First-principles data

| crystal | system | theory | remark | reaction enthalpy ΔH at T = 298 K [eV] |
|---|---|---|---|---|
| reaction Ni(iPr-amd)2(g) + AlH3(N(CH3)3)(g) → NiAl(s) + 2 CH3CH(CH3)NC(CH3)NC(CH3)CH3(g) + N(CH3)3(g) + 5/2 H2(g) | iPr-amd: N,N'-diisopropylacetamidinate | ωB97M(2) with measured sublimation enthalpies and rev-vdW-DF2's formation energy of the solid | the same calculation in ωB97M-V missed its lab check | -0.24 |